crystal & system & method & remark & result \\
\hline
bare (110)-oriented molybdenum surface & C atom (bonded to 3 H and O) of intact adsorbed SiMe3(OMe), areal coverage of 0.89 per square nanometer & r2SCAN ΔSCF on r2SCAN+rVV10 geometries & not checked against measurements & core-level C 1s binding-energy shift (relative to C bonded to 3 H and O in gaseous SiMe3(OMe), after adding the adsorbate-free surface's work function) -0.94 eV; initial-state part of the C 1s shift (relative to C bonded to 3 H and O in gaseous SiMe3(OMe), after adding the adsorbate-free surface's work function) 1.86 eV; final-state (screening) part of the C 1s shift (relative to C bonded to 3 H and O in gaseous SiMe3(OMe), after adding the adsorbate-free surface's work function) -2.80 eV \\
amorphous In-Ga-Zn oxide (In:Ga:Zn = 3:1:2) & O atom (bonded to 1 In and 3 Zn; 2.54 Å from the defect) at interstitial H (charge -1; as H on metal; nearest metals Zn at 1.6 Å, In at 2.1 Å, Zn at 2.6 Å, Zn at 2.7 Å and Zn at 3.1 Å) & DFT (r2SCAN) & not checked against measurements; a learned potential made the glass; usually not the lowest form at this charge; without the cell's charged background, about 0.2 eV higher per unit of positive charge; with the core hole its sign may differ & initial-state O 1s binding-energy shift (relative to its element's mean in the defect-free film) -0.24 eV; initial-state O 1s binding-energy shift (relative to the same atom without the defect) 0.07 eV \\